crystal	case	theory	remark	adsorption energy, defined as E(adsorbate/surface) − E(surface) − E(free adsorbate) [eV]
BH$_3$ adsorbed on α-cristobalite SiO$_2$(101) with 2.4 × 10¹⁴ OSiMe3 and 2.4 × 10¹⁴ OH per cm²	0.61 intact molecules per nm²	ωB97M-V//r2SCAN+rVV10	not checked against measurements; distant slab atoms move, so it may depend on the cell's size; one of several forms of this termination; counts from the monomer, though the vapour can be largely dimers; at best metastable, as a reacted form is lower in r2SCAN+rVV10	-0.79
SiH$_3$ adsorbate on a hydroxylated monoclinic HfO$_2$($\bar{1}$11) surface with terminal and bridging OH coverages of 2.3 and 2.3 per nm², respectively	0.76 intact molecules per nm²	RPBE-D3//r2SCAN+rVV10	not checked against measurements	-0.50
HfCl$_4$ adsorbed on InP(100)-(2×2), ending in P dimers with one H each	0.72 intact molecules per nm²	r2SCAN+rVV10	not checked against measurements	-1.24
ZnMe2 adsorbed on bare β-Ga2O3(010)	0.73 intact molecules per nm²	rev-vdW-DF2//r2SCAN+rVV10	not checked against measurements; the surface is metastable, as it has a lower form; at best metastable, as a reacted form is lower in r2SCAN+rVV10	-1.56